First-principles data

Task: estimate the r²SCAN result for H_i in a-In-Ga-O (In:Ga = 1:1) (arithmetic mean over O sites with 3-fold coordination by In) (remark: a learned potential made the glass; not checked against measurements).
Answer: energy relative to the average O site (charge +1) -0.29 eV

Task: estimate the r²SCAN result for H_i in a-In-Ga-O (In:Ga = 1:2) (averaged over all O with 2 In and 1 Ga nearest neighbours) (remark: a learned potential made the glass; not checked against measurements).
Answer: energy relative to the average O site (charge +1) -0.18 eV

Task: estimate the r²SCAN result for oxygen vacancy (V_O) in amorphous indium gallium zinc oxide with In:Ga:Zn = 3:1:1 (O site avg., first neighbours = 1 In + 1 Ga + 2 Zn) (remark: a learned potential made the glass; not checked against measurements).
Answer: energy relative to the average O site (charge +2) -0.09 eV

Task: estimate the r²SCAN result for H at an interstitial site in low-density amorphous InGaZnO4, ρ = 5.53 g cm⁻³ (arithmetic mean over O sites with 3-fold coordination by Ga) (remark: a learned potential made the glass; not checked against measurements).
Answer: energy relative to the average O site (charge +1) 0.14 eV

Task: estimate the r²SCAN result for H interstitial in amorphous In-Ga-Zn-O (In:Ga:Zn = 4:2:3) (averaged over all O with 1 In and 3 Zn nearest neighbours) (remark: a learned potential made the glass; not checked against measurements).
Answer: energy relative to the average O site (charge +1) -0.08 eV

Task: estimate the r²SCAN result for interstitial H in amorphous In-Ga-Zn oxide (In:Ga:Zn = 1:3:2) (mean over O sites bonded to 3 Ga) (remark: a learned potential made the glass; not checked against measurements).
Answer: energy relative to the average O site (charge +1) 0.16 eV

Task: estimate the r²SCAN result for oxygen vacancy (V_O) in amorphous indium gallium zinc oxide with In:Ga:Zn = 2:1:2 (averaged over all O with 2 In and 1 Zn nearest neighbours) (remark: a learned potential made the glass; not checked against measurements).
Answer: energy relative to the average O site (charge +2) -0.34 eV

Q: What does r²SCAN give for H interstitial in amorphous In-Ga-Zn-O (In:Ga:Zn = 3:2:1) (averaged over all O with 2 In and 2 Ga nearest neighbours) (remark: a learned potential made the glass; not checked against measurements)?
A: The energy relative to the average O site (charge +1) is 0.27 eV.

Task: estimate the r²SCAN result for interstitial H in amorphous In-Ga-Zn oxide (In:Ga:Zn = 3:1:2) (mean over O sites bonded to 2 In + 1 Zn) (remark: a learned potential made the glass; not checked against measurements).
Answer: energy relative to the average O site (charge +1) -0.30 eV

Task: estimate the r²SCAN result for H_i in a-In-Zn-O (In:Zn = 5:1) (averaged over all O with 2 In and 1 Zn nearest neighbours) (remark: a learned potential made the glass; not checked against measurements).
Answer: energy relative to the average O site (charge +1) -0.30 eV

Q: What does r²SCAN give for oxygen vacancy (V_O) in amorphous indium gallium zinc oxide with In:Ga:Zn = 1:1:2 (arithmetic mean over O sites with 4-fold coordination by Zn) (remark: a learned potential made the glass; not checked against measurements)?
A: The energy relative to the average O site (charge +2) is -0.27 eV.

Q: What does r²SCAN give for H_i in a-In-Zn-O (In:Zn = 1:1) (arithmetic mean over O sites with 4-fold coordination by In) (remark: a learned potential made the glass; not checked against measurements)?
A: The energy relative to the average O site (charge +1) is 0.10 eV.

Q: What does r²SCAN give for missing oxygen atom in amorphous Ga-Zn oxide with an Ga-to-Zn atomic ratio of 5:1 (averaged over all O with 2 Ga and 2 Zn nearest neighbours) (remark: a learned potential made the glass; not checked against measurements)?
A: The energy relative to the average O site (charge +2) is -0.02 eV.

Task: estimate the r²SCAN result for oxygen vacancy (V_O) in amorphous indium gallium zinc oxide with In:Ga:Zn = 5:1:6 (averaged over all O with 1 In and 2 Zn nearest neighbours) (remark: a learned potential made the glass; not checked against measurements).
Answer: energy relative to the average O site (charge +2) -0.18 eV

Q: What does r²SCAN give for missing oxygen atom in amorphous In-Zn oxide with an In-to-Zn atomic ratio of 2:1 (averaged over all O with 1 In and 3 Zn nearest neighbours) (remark: a learned potential made the glass; not checked against measurements)?
A: The energy relative to the average O site (charge +2) is 0.01 eV.

Q: What does r²SCAN give for oxygen vacancy (V_O) in amorphous indium gallium zinc oxide with In:Ga:Zn = 1:4:1 (O site avg., first neighbours = 1 In + 1 Ga + 2 Zn) (remark: a learned potential made the glass; not checked against measurements)?
A: The energy relative to the average O site (charge +2) is 0.00 eV.

Q: What does r²SCAN give for H_i in a-Ga-Zn-O (Ga:Zn = 1:5) (averaged over all O with 1 Ga and 2 Zn nearest neighbours) (remark: a learned potential made the glass; not checked against measurements)?
A: The energy relative to the average O site (charge +1) is -0.16 eV.

Task: estimate the r²SCAN result for H_i in a-Ga-Zn-O (Ga:Zn = 2:1) (averaged over all O with 1 Ga and 2 Zn nearest neighbours) (remark: a learned potential made the glass; not checked against measurements).
Answer: energy relative to the average O site (charge +1) -0.38 eV

Q: What does r²SCAN give for H interstitial in amorphous In-Ga-Zn-O (In:Ga:Zn = 2:1:1) (averaged over all O with 1 In and 3 Zn nearest neighbours) (remark: a learned potential made the glass; not checked against measurements)?
A: The energy relative to the average O site (charge +1) is -0.08 eV.

Q: What does r²SCAN give for interstitial H in amorphous In-Ga-Zn oxide (In:Ga:Zn = 4:1:1) (mean over O sites bonded to 1 In + 2 Ga) (remark: a learned potential made the glass; not checked against measurements)?
A: The energy relative to the average O site (charge +1) is 0.10 eV.

Task: estimate the r²SCAN result for H_i in a-In-Ga-O (In:Ga = 2:1) (averaged over all O with 2 In and 2 Ga nearest neighbours) (remark: a learned potential made the glass; not checked against measurements).
Answer: energy relative to the average O site (charge +1) 0.17 eV

Q: What does r²SCAN give for interstitial H in amorphous In-Ga oxide (In:Ga = 1:5) (mean over O sites bonded to 1 In + 3 Ga) (remark: a learned potential made the glass; not checked against measurements)?
A: The energy relative to the average O site (charge +1) is 0.21 eV.

Task: estimate the r²SCAN result for interstitial H in amorphous In-Ga-Zn oxide (In:Ga:Zn = 1:2:1) (mean over O sites bonded to 3 In + 1 Ga) (remark: a learned potential made the glass; not checked against measurements).
Answer: energy relative to the average O site (charge +1) 0.24 eV

Q: What does r²SCAN give for an O vacancy in amorphous In-Ga-Zn oxide (In:Ga:Zn = 5:1:3) (mean over O sites bonded to 3 In + 1 Zn) (remark: a learned potential made the glass; not checked against measurements)?
A: The energy relative to the average O site (charge +2) is -0.07 eV.

Q: What does r²SCAN give for an O vacancy in amorphous In-Ga-Zn oxide (In:Ga:Zn = 2:1:3) (mean over O sites bonded to 2 In + 1 Ga) (remark: a learned potential made the glass; not checked against measurements)?
A: The energy relative to the average O site (charge +2) is -0.08 eV.

Q: What does r²SCAN give for H interstitial in amorphous In-Ga-Zn-O (In:Ga:Zn = 2:3:1) (averaged over all O with 2 In and 2 Ga nearest neighbours) (remark: a learned potential made the glass; not checked against measurements)?
A: The energy relative to the average O site (charge +1) is 0.21 eV.

Task: estimate the r²SCAN result for H interstitial in amorphous In-Ga-Zn-O (In:Ga:Zn = 1:3:6) (O site avg., first neighbours = 2 In + 1 Ga + 1 Zn) (remark: a learned potential made the glass; not checked against measurements).
Answer: energy relative to the average O site (charge +1) 0.04 eV

Q: What does r²SCAN give for H_i in a-In-Zn-O (In:Zn = 1:2) (averaged over all O with 2 In and 2 Zn nearest neighbours) (remark: a learned potential made the glass; not checked against measurements)?
A: The energy relative to the average O site (charge +1) is 0.06 eV.

Task: estimate the r²SCAN result for missing oxygen atom in amorphous Ga-Zn oxide with an Ga-to-Zn atomic ratio of 1:1 (averaged over all O with 2 Ga and 2 Zn nearest neighbours) (remark: a learned potential made the glass; not checked against measurements).
Answer: energy relative to the average O site (charge +2) -0.21 eV

Task: estimate the r²SCAN result for H interstitial in amorphous In-Ga-Zn-O (In:Ga:Zn = 2:2:1) (averaged over all O with 3 In and 1 Ga nearest neighbours) (remark: a learned potential made the glass; not checked against measurements).
Answer: energy relative to the average O site (charge +1) 0.18 eV